Computed values

We ran r²SCAN+U on MnBiSbO6 (P-31c, no. 163) and found that its Curie–Weiss temperature is -30 K.